First-principles data

SevenNet-l3i5 (machine-learned potential) run on GaAl4P2Sb3 [R3m] finished: frequency of the lowest Γ-point optical mode (negative values denote imaginary frequencies) = 39.33 cm-1
SevenNet-l3i5+D3(BJ) (machine-learned potential) run on In2TeSe [P63mc] finished: frequency of the lowest Γ-point optical mode (negative values denote imaginary frequencies) = 16.08 cm-1
MACE-MPA-0 (machine-learned potential) run on Pb6S5Se [P-3m1] finished: frequency of the lowest Γ-point optical mode (negative values denote imaginary frequencies) = 15.68 cm-1
PET-OMat-S (machine-learned potential) run on CsK3Cl4 [R-3m] finished: frequency of the lowest Γ-point optical mode (negative values denote imaginary frequencies) = 40.28 cm-1
PET-OMat-S (machine-learned potential) run on Pt2SSeTe2 [P3m1] finished: frequency of the lowest Γ-point optical mode (negative values denote imaginary frequencies) = 35.18 cm-1
PET-MAD-S 1.6 (machine-learned potential) run on TaWGe2Si2 [Amm2] finished: frequency of the lowest Γ-point optical mode (negative values denote imaginary frequencies) = 138.7 cm-1
PET-OMAD-S+D3(BJ) (machine-learned potential) run on In2Ga4Se3S3 [Cm] finished: frequency of the lowest Γ-point optical mode (negative values denote imaginary frequencies) = 47.82 cm-1
PET-OMat-S (machine-learned potential) run on MgCdZn3S5 [R3m] finished: frequency of the lowest Γ-point optical mode (negative values denote imaginary frequencies) = 38.03 cm-1